With PET-MAD-S 1.6 (machine-learned potential), we obtain for HfZrTi2Si2Ge2 (Pm) (1 + 1 superlattice) a θ_D^el of 434.2 K.

With PET-OMat-S (machine-learned potential), we obtain for Ni2FeMn (I4/mmm) a θ_D^el of 426.3 K.

Calculations on TaPr2SbTe2 (P-4m2) (1 + 1 superlattice) with PET-OMat-S (machine-learned potential) (remark: doubtful: it relaxed to a cell whose proportions differ from the given one's by over 8%) yield a θ_D^el of 186.9 K.

With SevenNet-0+D3(BJ) (machine-learned potential), we obtain for Hf2LaKO6 (Pmm2) a θ_D^el of 453.8 K.

With PET-MAD-S 1.6 (machine-learned potential), we obtain for GaAlNP (Pc) (2 + 2 superlattice) a θ_D^el of 544.4 K.

With GFN1-xTB (tight binding), we obtain for CdPb3Te2Se2 (Cm) (1 + 1 superlattice) a θ_D^el of 198.0 K.

With PET-OMat-S (machine-learned potential), we obtain for EuSrAgAuAs2 (P3m1) (1 + 1 superlattice) a θ_D^el of 218.1 K.

Calculations on BaSrZnMoO6 (F-43m) (1 + 1 superlattice) with PET-OMAD-S+D3(BJ) (machine-learned potential) yield a θ_D^el of 466.6 K.

With MACE-MPA-0 (machine-learned potential), we obtain for GaScCu2O4 (P-3m1) (1 + 1 superlattice) a θ_D^el of 431.0 K.

Calculations on ZnMgIn2Si2N6 (P1) (1 + 1 superlattice) with PET-OMat-S+D3(BJ) (machine-learned potential) yield a θ_D^el of 581.3 K.

Calculations on TiWO4 (Cmmm) (1 + 1 superlattice) with SevenNet-0 (machine-learned potential) (remark: doubtful: it relaxed to a cell whose proportions differ from the given one's by over 8%) yield a θ_D^el of 351.9 K.

Calculations on Ga3AlP2Sb2 (Cm) with PET-OMat-S (machine-learned potential) yield a θ_D^el of 318.3 K.

With GFN1-xTB (tight binding), we obtain for Si3GeSn2 (Cm) a θ_D^el of 284.2 K.

With GFN1-xTB (tight binding), we obtain for GaAlP2 (P-4m2) (2 + 2 superlattice) a θ_D^el of 419.2 K.

Calculations on BiBa4Sb (P4/mmm) (2 + 2 superlattice) with WC yield a θ_D^el of 159.8 K.

With MACE-MPA-0 (machine-learned potential), we obtain for ScTaO4 (Cmmm) a θ_D^el of 533.2 K.

Calculations on Ga2SbAs (P-4m2) (2 + 2 superlattice) with PET-MAD-S 1.6 (machine-learned potential) yield a θ_D^el of 286.6 K.

Calculations on GaInSb2 (P-4m2) (3 + 3 superlattice) with PET-OMat-S (machine-learned potential) yield a θ_D^el of 207.6 K.

With GFN1-xTB (tight binding), we obtain for GaInPAs (Pmm2) (3 + 3 superlattice) a θ_D^el of 260.8 K.

Calculations on B2TaNbO8 (I-4m2) (1 + 1 superlattice) with SevenNet-0 (machine-learned potential) yield a θ_D^el of 737.0 K.

Calculations on CoNi3Al8 (C2/m) with MACE-MPA-0 (machine-learned potential) yield a θ_D^el of 462.2 K.

Calculations on Ti2PI (P-6m2) with PBE yield a θ_D^el of 378.0 K.

With MACE-MPA-0 (machine-learned potential), we obtain for FeSeS (Pmn2_1) a θ_D^el of 521.6 K.

Calculations on AlGaSbAs (Pc) (2 + 2 superlattice) with PET-OMAD-S (machine-learned potential) yield a θ_D^el of 287.7 K.